| Crystal | Symmetry | System | Method | Result |
|---|---|---|---|---|
| Pd3Zn | P63/mmc | neutral Zn vacancy, 24-atom cell | PBE | mean outward displacement of first-shell atoms from the defect site -0.008 Å; maximum host-atom displacement Δr_max 0.019 Å |
| alpha-LiBi | - | - | vdW-DF-C09 | N(E) within ~0.4 eV of EF 0.336 states/eV per atom |
| FeAl | Pm-3m | (110) surface, 10.2 Å film | PBEsol | magnetization M 0.65 μB per atom |
| TiMoN | No. 156 | neutral titanium vacancy, supercell size: 27 atoms | PBEsol | N(E) within ~0.4 eV of EF 0.520 states/eV per atom |
| (111)-oriented L12-ordered PtFe3 surface | - | 4.3 Å thick film | PBEsol | theoretical energy gap 0.00 eV |
| Li4NF | No. 88 | - | PBEsol+D3 | elastic stiffness constant C11 93.97 GPa; elastic stiffness constant C12 40.61 GPa; elastic stiffness constant C13 23.87 GPa; elastic stiffness constant C33 127.3 GPa; elastic stiffness constant C44 30.69 GPa |
| ordered Hf0.75Zr0.25O2 | No. 121 | neutral hafnium interstitial, supercell size: 24 atoms | PBE | theoretical largest spacing between adjacent energy levels near the Fermi level 1.824 eV; theoretical highest occupied to lowest unoccupied eigenvalue gap 0.521 eV |
| (110)-oriented Ga2SbBi surface | No. 122 | 4.5 Å thick film | HSE06 | EA 3.62 eV |